Simulation summary

r²SCAN gives IrZn₈Ga₂ in C2/m, #12 an electrons per atom (filled shells, Ga 4p) of 3.2 and a band centre from the Fermi level (filled shells, Ga 4p) of -3.75 eV.
r²SCAN gives Sc₄Pt₅In in P4/mmm, #123 a unscreened plasma energy of free electrons of 5.98 eV, a least unscreened plasma energy over polarisations of 4.82 eV, a lowest plasmon of 12.06 eV, a plasmonic quality −ε1/ε2 at 633 nm of 0.64, a sunlight absorbed by an opaque piece of 36 % and a daylight through a 10 nm film of 47 %.